DFT results

rhombohedral CsNaO (space group R-3m), ion: Na, by: vacancy, directions: 1 / a search for hops corrected in HSE06 (with a learned potential, which alone relaxed some or all structures) / HSE06 migration energy for vacancy-mediated Na diffusion along the most favorable pathway: 0.14 eV